Relaxed structures from a DFT study of the gas-phase protolysis Ir(acac)(CO)2 + (CH3)2NNH2 → Ir(CH3N(CH3)NH)(CO)2 + Hacac; Hacac: acetylacetone (enol), acac: acetylacetonate

They can include metastable forms and fragments. Learned potentials proposed many of the starting structures.

A free molecule (4 C, 7 H, 1 Ir, 2 N and 2 O atoms, singlet), relaxed in ωB97X-D3(BJ):
16
pbc="F F F"
Ir -0.156 -0.332 -1.367
C -1.168 0.147 1.509
H -1.19 0.951 2.264
H -2.103 0.16 0.937
H -1.046 -0.83 1.999
N -0.051 0.362 0.582
C 1.246 0.412 1.265
H 2.043 0.542 0.522
H 1.261 1.248 1.986
H 1.409 -0.534 1.8
N -0.327 1.421 -0.342
H 0.505 2.005 -0.406
C -0.319 -0.112 -3.207
O -0.424 0.044 -4.338
C 0.075 -2.176 -1.566
O 0.247 -3.31 -1.638

The reactants' complex (9 C, 15 H, 1 Ir, 2 N and 4 O atoms, singlet), relaxed in ωB97X-D3(BJ):
31
pbc="F F F"
Ir 2.005 1.51 -0.765
C 0.564 -2.582 -0.642
H -0.121 -2.44 -1.49
H 1.459 -3.109 -1.008
H 0.077 -3.19 0.131
C 0.979 -1.234 -0.12
O 1.376 -0.414 -1.018
C 0.958 -0.974 1.261
H 0.603 -1.771 1.913
C 1.338 0.23 1.858
C 1.263 0.387 3.355
H 2.26 0.654 3.738
H 0.587 1.222 3.594
H 0.911 -0.525 3.854
O 1.758 1.274 1.243
C 2.229 1.695 -2.589
O 2.359 1.789 -3.723
C 2.561 3.254 -0.507
O 2.9 4.332 -0.327
C -1.779 0.957 -0.033
H -0.822 1.471 -0.218
H -1.887 0.811 1.053
H -2.604 1.615 -0.385
N -1.776 -0.333 -0.703
C -2.995 -1.084 -0.461
H -3.899 -0.563 -0.843
H -2.922 -2.06 -0.959
H -3.118 -1.239 0.622
N -1.564 -0.224 -2.101
H -0.583 -0.005 -2.242
H -2.114 0.547 -2.487
